KPN2 (Fd-3m) | DFT (r2SCAN) (remark: doubtful) | hole effective mass (harmonic mean over directions): 0.708 m₀
tetragonal LaSi2NbO8 (I-4) | DFT (PBEsol) | hole effective mass (harmonic mean over directions): 1.177 m₀ | arithmetic mean of the Voigt and Reuss shear moduli: 59.15 GPa | Young's modulus E in the Hill approximation: 161.7 GPa | C11: 344.0 GPa | C12: 184.8 GPa
HfSn5Se12 (C2) | DFT (r2SCAN) | hole effective mass (harmonic mean over directions): 1.508 m₀ | arithmetic mean of the Voigt and Reuss shear moduli: 6.34 GPa | Young's modulus E in the Hill approximation: 15.65 GPa | Γ-point frequency of the computational cell's topmost phonon branch: 270.5 cm-1 | ν (Hill average): 0.235 | polycrystalline longitudinal elastic wave velocity vl: 2.021 km/s
orthorhombic HfSi2C3 (Imm2) | DFT (PBEsol) | hole effective mass (harmonic mean over directions): 0.924 m₀ | arithmetic mean of the Voigt and Reuss shear moduli: 68.13 GPa | Young's modulus E in the Hill approximation: 182.6 GPa | ν (Hill average): 0.340 | polycrystalline longitudinal elastic wave velocity vl: 6.696 km/s
orthorhombic MgSi2O5 (Cmcm) | r²SCAN+rVV10 | hole effective mass (harmonic mean over directions): 2.750 m₀
orthorhombic aluminum arsenate (Cmmm) | DFT-LDA | hole effective mass (harmonic mean over directions): 1.255 m₀ | arithmetic mean of the Voigt and Reuss shear moduli: 147.7 GPa | Young's modulus E in the Hill approximation: 363.8 GPa | ν (Hill average): 0.231 | polycrystalline longitudinal elastic wave velocity vl: 9.036 km/s
tetragonal MgAl2Se4 (I-4) | hybrid DFT (HSE06) (remark: doubtful) | hole effective mass (harmonic mean over directions): 1.015 m₀
orthorhombic Ga3AlAs2Sb2 (Pmm2) | r²SCAN+rVV10 | hole effective mass (harmonic mean over directions): 0.112 m₀
triclinic Sn3PtS4Se2Te2 (P1) | HSE06+D3(BJ) | hole effective mass (harmonic mean over directions): 0.354 m₀ | formation energy referenced to the Cm phases of Pt2S2SeTe and Sn2S2SeTe: -30.14 meV/atom
tetragonal LaSi2TaO8 (I-4) | r²SCAN-L | hole effective mass (harmonic mean over directions): 1.301 m₀
rhombohedral CdHg2Zn2Te5 (R3m) | MGGAC | hole effective mass (harmonic mean over directions): 0.245 m₀
tetragonal BeLi2Cl4 (I-42m) | TM (remark: doubtful) | hole effective mass (harmonic mean over directions): 2.909 m₀
orthorhombic Cs2La2ZnCdTe6 (Amm2) | r²SCAN+SOC | hole effective mass (harmonic mean over directions): 0.495 m₀
trigonal Zn6Se5S (P31m) | optB86b-vdW+U | hole effective mass (harmonic mean over directions): 0.351 m₀
trigonal RbKPtC2 (P3m1) | TM (remark: doubtful) | hole effective mass (harmonic mean over directions): 0.491 m₀
monoclinic MgZn3S2SeTe (Pm) | DFT (PBEsol) | hole effective mass (harmonic mean over directions): 0.425 m₀ | arithmetic mean of the Voigt and Reuss shear moduli: 23.55 GPa | Young's modulus E in the Hill approximation: 62.46 GPa | Γ-point frequency of the computational cell's topmost phonon branch: 375.6 cm-1 | formation energy referenced to the Pm phases of Zn4S2SeTe and Mg4S2SeTe: 40.45 meV/atom | ν (Hill average): 0.326
trigonal Sr3Al2MoO9 (P-3m1) | DFT (PBEsol) | hole effective mass (harmonic mean over directions): 1.085 m₀ | arithmetic mean of the Voigt and Reuss shear moduli: 106.3 GPa | Young's modulus E in the Hill approximation: 264.0 GPa | C11: 328.1 GPa | C12: 101.1 GPa | C13: 84.12 GPa
trigonal Ba2CdO3 (P-3m1) | DFT (PBEsol) | hole effective mass (harmonic mean over directions): 0.935 m₀ | C11: 112.5 GPa | C12: 95.01 GPa | C13: 66.20 GPa | C33: 140.3 GPa | C44: 34.43 GPa
triclinic Al3In2P4Sb (P1) | HISS | hole effective mass (harmonic mean over directions): 0.288 m₀ | arithmetic mean of the Voigt and Reuss shear moduli: 44.29 GPa | Young's modulus E in the Hill approximation: 112.2 GPa | Γ-point frequency of the computational cell's topmost phonon branch: 443.5 cm-1 | formation energy referenced to the I-4 phases of In5P4Sb and Al5P4Sb: 4.142 meV/atom | ν (Hill average): 0.266
rhombohedral Cs5CuSb2 (R-3m) | DFT (r2SCAN) | hole effective mass (harmonic mean over directions): 0.934 m₀
hexagonal Hf2N2Se (P63/mmc) | DFT-LDA | hole effective mass (harmonic mean over directions): 0.390 m₀
hexagonal BaCdOSe (P63mc) | DFT (PBEsol) (remark: doubtful: two programs disagree under PBEsol) | hole effective mass (harmonic mean over directions): 0.405 m₀
rhombohedral CaAl4As4Se (R3m) | DFT (r2SCAN) | hole effective mass (harmonic mean over directions): 0.380 m₀
monoclinic AlPS2Se2 (C2) | DFT-LDA | hole effective mass (harmonic mean over directions): 0.656 m₀ | arithmetic mean of the Voigt and Reuss shear moduli: 17.37 GPa | Young's modulus E in the Hill approximation: 43.32 GPa | ν (Hill average): 0.247 | polycrystalline longitudinal elastic wave velocity vl: 3.891 km/s
Na2MgSiTe4 (I-42m) | vdW-DF2 | hole effective mass (harmonic mean over directions): 0.781 m₀
SrCdO2 (Pnma) | DFT (r2SCAN) | hole effective mass (harmonic mean over directions): 1.464 m₀
monoclinic NaAlSeS (C2) | DFT (PBEsol) (remark: doubtful) | hole effective mass (harmonic mean over directions): 0.626 m₀
triclinic Ag2LiAsTeSe3 (P1) | hybrid DFT (HSE06) | hole effective mass (harmonic mean over directions): 0.319 m₀ | formation energy referenced to the I-4 phases of Ag2LiAsSe4 and Ag2LiAsTe4: 2.137 meV/atom
rhombohedral Ca4N2ClI (R-3m) | DFT-LDA | hole effective mass (harmonic mean over directions): 0.502 m₀
tetragonal CdMgZn2Te4 (I-4) | DFT-LDA | hole effective mass (harmonic mean over directions): 0.212 m₀
monoclinic La4Ga4O4Se3S5 (Pm) | DFT (r2SCAN) | hole effective mass (harmonic mean over directions): 2.044 m₀ | Γ-point frequency of the computational cell's topmost phonon branch: 685.7 cm-1 | formation energy referenced to the Pbcm phases of LaGaOS2 and LaGaOSe2: 8.041 meV/atom
hexagonal LaCuO2 (P63/mmc) | DFT (r2SCAN) (remark: doubtful: two programs disagree under PBEsol) | hole effective mass (harmonic mean over directions): 2.095 m₀